{"compound": "P_Si–H complex near the interface between SiO2 and the polar faces of 4H-SiC", "system": "4H-SiC(0001) Si-face/SiO2, interface no. 1, 0.8 Å on the semiconductor side", "method": "HSE", "remark": "one site in one model; its depth differs with its charge; this method missed its lab check", "position of the +1/0 charge transition level relative to the valence-band maximum of 4H-SiC [eV]": 2.58}
{"compound": "amorphous GaZnO_x (Ga/Zn = 5/1)", "system": "O atom (bonded to 3 Ga; 3.06 Å from the defect) at an O vacancy holding one H (charge +1; as H on metal; the missing O was bonded to 2 Ga and 1 Zn; nearest metals Ga at 1.7 Å, Zn at 2.0 Å, Ga at 2.5 Å, Ga at 2.8 Å and Ga at 3.2 Å)", "method": "r²SCAN", "remark": "not checked against measurements; a learned potential made the glass; without the cell's charged background, about 0.2 eV higher per unit of positive charge; with the core hole its sign may differ", "initial-state O 1s binding energy relative to the average for oxygen in the defect-free film [eV]": 0.03, "initial-state O 1s core-level shift (CLS) from the same atom's binding energy in the pristine structure [eV]": 0.11}
{"compound": "amorphous Ga2O3", "system": "14 non-hydroxyl O atoms (those within 4 Å of the defect) at interstitial H (charge -1; as a hydroxyl; nearest metals Ga at 2.4 Å, Ga at 2.5 Å, Ga at 2.8 Å, Ga at 3.0 Å and Ga at 3.0 Å)", "method": "r²SCAN", "remark": "not checked against measurements; a learned potential made the glass; metals trap two of the electrons; includes a lasting rearrangement of the glass; without the cell's charged background, about 0.2 eV higher per unit of positive charge", "initial-state contribution to the mean oxygen 1s binding-energy shift from the same atoms in the absence of the defect [eV]": -0.13}
{"compound": "rearranged clean β-Si3N4(0001) + 9.3 adsorbed HF per nm²", "system": "removal of one surface atom as NH3(g), 1.50 nm² surface cell", "method": "r2SCAN+rVV10", "remark": "not checked against measurements; a rebuilt layer, which a real surface needn't reach; an upper bound", "removal energy at the easiest site found, with any ligands taken from the surface [eV]": 0.51}
{"compound": "carbon (C)", "space_group": "Fd-3m", "system": "substitutional W atom, charge state -1, 1 unpaired electron, free-carrier scattering neglected, defect concentration 1 × 10²⁰ cm⁻³", "method": "PBEsol (partly with r2SCAN force constants) + T-matrix and Boltzmann transport", "remark": "the same calculation in r2SCAN missed its lab check on dopants that give free carriers; leaves out scattering by the defect's spin or reorientation; rough, as its electronic state depends on the k-points; rough, as its distortion may be an artifact of one k-point; the force constants are rough; sensitive to a small gap between the defect's levels", "LTC at room temperature with a 20 nm boundary MFP [W/m-K]": 60.2, "LTC at room temperature with a 100 nm boundary MFP [W/m-K]": 148, "LTC at room temperature with a 1000 nm boundary MFP [W/m-K]": 246}
{"compound": "Al7InN8", "space_group": "Cm", "system": "substitutional Pb on the Al site, ordered alloy, Wyckoff position 2a, coordinated by 4 N at an average distance of 1.91 Å", "method": "r2SCAN with HSE06 band edges", "remark": "this method missed its lab check", "highest stable charge q [e]": 1, "lowest stable charge state [e]": -1}
{"compound": "a Si dangling bond (backed by three Si) near the interface of SiO2 on Si(001) (model 3)", "system": "0.8 Å into the Si from interface 2, total charge 0, reaction: Si• + HF → Si-F + H", "method": "RPBE", "remark": "one path at one site in one model; the released atom ends up bonded, not free; the products have a lower arrangement; not checked against measurements", "reverse reaction barrier [eV]": 1.17, "EFS − EIS [eV]": -0.25}
{"compound": "coplanar Te_S–V_S defect pair in 2D 2H-WS2 (free-standing monolayer)", "method": "rev-vdW-DF2", "remark": "a lower bound, as the guest's own compounds aren't counted; not checked against measurements", "neutral defect formation energy under W-rich conditions, with μ_Te referenced to solid Te [eV]": 1.74, "neutral defect formation energy under S-rich conditions, with μ_Te referenced to solid Te [eV]": 4.23}
{"compound": "Ge(110), with one H on each top Ge atom", "system": "etch step Br2(g) → Br (held as an anion, near the surface but with no covalent bond to it) + Br (on the site's own Ge and its neighbour Ge), with the surface's Ge-Ge (the named bond) parted (the first reaction of Br2 near the Ge-Ge chain bond of (*Ge)(*GeH)2GeBr), 1.36 nm² cell", "method": "RPBE//r2SCAN+rVV10", "remark": "r2SCAN+rVV10 missed its lab check on barriers; a lower path may exist; another bond may react more easily", "intrinsic activation energy (relative to the adsorbed reactant) [eV]": 0.95, "saddle-point energy relative to the separated reactants [eV]": 0.92, "activation energy of the reverse reaction [eV]": -0.10, "overall activation barrier (maximum energy increase from any state to a subsequent one) [eV]": 1.06}
{"compound": "amorphous InGaZnO_x (In/Ga/Zn molar ratio 1/4/1)", "system": "In atom (bonded to 5 O at 2.11 to 2.23 Å), pristine structure from quench run 4", "method": "HSE06 on r2SCAN geometries", "remark": "such values missed their lab check, which had only other elements; a learned potential made the glass", "quadrupole coupling constant C_Q of ¹¹⁵In [MHz]": -158}
{"compound": "Pd in place of one Ta atom 0.8 Å below the Si-terminated TaSi2(10-12) surface", "method": "BEEF-vdW on rescaled rev-vdW-DF2 geometries", "remark": "the same calculation in rev-vdW-DF2 missed its lab check on pure metals", "Pd_Ta defect formation energy with chemical potentials from solid Pd and solid Ta [eV]": 0.57, "impurity segregation energy, E(this site) − E(same site type 4.2 Å deep) [eV]": -1.38}
{"compound": "MoSSe homobilayer stacked AbA AbA, atomic sequence S-Mo-Se-Se-Mo-S from the bottom", "system": "εxx = εyy = +2%, atomic planes listed from the bottom, A/B/C for anions and a/b/c for cations", "method": "optB86b-vdW", "remark": "not checked against measurements; sensitive to the choice of valence shells", "energy relative to AbA BcB stacking [meV per unit cell]": 72.34, "interlayer spacing d (between the facing atomic planes) [Å]": 3.805}
{"compound": "F/Si(100)-(2×1) with F-Si-Si-F dimers", "system": "etch step (*Ge)(*Si)(*SiF)SiF + F2(g) → (*Si)(*SiF)SiF2 + *GeF (F2 breaking the Si-Ge back bond; Ge in place of one of the site's Si neighbours), 1.18 nm² surface cell", "method": "r2SCAN+rVV10", "remark": "not checked against measurements", "energy change on forming the product from the separated reactants [eV]": -6.52}
{"compound": "MgZnO2 (Pmc21) with Ga on 3.12% of the Zn sites (6.6×10²⁰ cm⁻³)", "system": "ordered alloy, periodic array of neutral dopants, at the undoped r2SCAN lattice, no spin-orbit coupling", "method": "LAK on r2SCAN geometries", "remark": "not checked against measurements", "shift caused by doping in the lowest of the levels split from the top of the valence band [eV]": -0.064, "Bloch spectral weight of the lowest level of the split VBM [%]": 31, "energy of the second-lowest VBM-derived level in the doped crystal relative to the undoped VBM [eV]": 0.029, "spectral weight carried by the second-lowest component of the split valence band maximum [%]": 59}
{"compound": "elementary step Ta(HI)(NH)I4(ad) → Ta(NH)I4(ad) + HI(ad) on ε-TaN(10-11) terminated by N atoms", "method": "optB88-vdW//rev-vdW-DF2", "remark": "this method puts whole depositions too far uphill", "reaction energy with each species adsorbed separately [eV]": -3.04}
{"compound": "bulk Y2O3 crystal", "space_group": "Ia-3", "system": "etch reaction 1/2 Y2O3(s) + 3 HCl(g) + 2 CH3CN(g) → YCl3(CH3CN)2(g) + 1.5 H2O(g)", "method": "ωB97M-V//r2SCAN+rVV10", "remark": "only r2SCAN+rVV10 has a lab check's verdict", "overall reaction energy, normalized per atom removed [eV]": -0.95}